With r²SCAN+rVV10, we obtain for the reaction H2S → SH* + H* (dissociative adsorption) on unpassivated Ge(100) p(2×2) surface with buckled dimers (1.28 nm² surface cell) a H-Ge distance at the transition state (a bond that the reaction forms) of 1.86 Å, a S-Ge distance at the transition state (a bond that the reaction forms) of 2.40 Å, a H-S distance at the transition state (a bond that the reaction breaks) of 1.69 Å and a lower bound on the transition state's imaginary frequency of 753 cm-1.